Compound; Space group; Case; Method; Electron work function [eV]
orthorhombic BPd2(110) surface; Pnnm; 13.8 Å thick layer; r2SCAN+SOC; 4.31